Computed values

Crystal  Space group  Method  Result
K3BP2  P21/c  HSE06 hybrid DFT  theoretical least direct gap 2.64 eV
Ca2PtI2  R-3m  r2SCAN meta-GGA  formation energy -1.4 eV per atom